Calculated properties

compound & space group & functional & states at the Fermi level [per eV per atom] \\
\hline
Y3MnIn3Ge2 & P-62m & DFT-r2SCAN & 0.47 \\
CaNi2Sb2 & P4/nmm & DFT-r2SCAN & 0.55 \\
AgMn2S4 & P2/m & DFT-r2SCAN & 0.29 \\
MnPdCuGa & F-43m & DFT-r2SCAN & 0.36 \\
Ta2Pt9Al & P4/mmm & DFT-r2SCAN & 0.54 \\
Y4NiPt3 & Pm & DFT-r2SCAN & 0.61 \\
La2Pt4In3Sn & P-4m2 & DFT-r2SCAN & 0.55 \\
Sr2PdZn4Ga3 & P-4m2 & DFT-r2SCAN & 0.36 \\
Fe2RhCu & I4/mmm & DFT-r2SCAN & 0.53 \\
NaCd6F12 & R-3 & DFT-r2SCAN & 0.071 \\
Ca4Ag2AuIn & R-3m & DFT-r2SCAN & 0.42 \\
In3Te & Pmmn & r²SCAN+rVV10 & 0.36 \\
Pt3Rh2Se10 & P-3m1 & r²SCAN+rVV10 & 0.30 \\
Sr3Au9Sn2 & Immm & DFT-r2SCAN & 0.29 \\
LaRhCuSn2 & P4/nmm & DFT-r2SCAN & 0.49 \\
BaIrAl6 & P4/mmm & DFT-r2SCAN & 0.36 \\